r²SCAN predicts that Ba2ZnAl (R3m) (remark: doubtful) has a bare c-axis plasma frequency ω$_{p}$,c of 1.724 eV and a bulk resistivity × MFP, c direction of 45.09 10⁻¹⁶ Ω m². optB86b-vdW gives CdPt$_{5}$Sb (P4/mmm) a V/N of 18 A^3/atom. r2SCAN+D3(BJ) gives B$_{2}$Al$_{4}$P$_{5}$As (P3m1) a calculated E$_{g}$^dir of 0.957 eV. r²SCAN predicts that ordered BaTe$_{0.75}$Se$_{0.25}$ (Pm$\bar{3}$m) has a calculated E$_{g}$^dir of 2.069 eV.